Simulation summary

GaCu2GePS3 [Cm, No. 8], neutral Cu vacancy defect
functional: r2SCAN
total magnetic moment difference (cell with one vacancy minus perfect cell): 0.00 Bohr magnetons

MoAs2Te2O10 [C2/c]
functional: r2SCAN+rVV10
cell volume per atom: 15 Å³ per atom

SbTe2 [P-3m1], (01-11) surface
functional: r2SCAN+rVV10
E_surf: 0.3 J/m^2

barium manganese oxide Ba3Mn2O8 [R-3m, No. 166], (01-15)-oriented surface
functional: r2SCAN+rVV10
E_surf: 0.8 J/m^2

bismuth vanadium oxide BiV3O9 [C2221, No. 20]
functional: DD-r2SCANH with spin-orbit coupling
computed energy band gap: 4.6 eV

Ni3B [Pnma], (010) surface, no spin
functional: LDA
E_vac − EF: 4.7 eV

TiSn7O16 [C2]
functional: r2SCANh
cell volume per atom: 12 Å³ per atom

Zn5TeSe4 [I-4m2, No. 119]
functional: DD-r2SCANH with spin-orbit coupling
computed energy band gap: 2.2 eV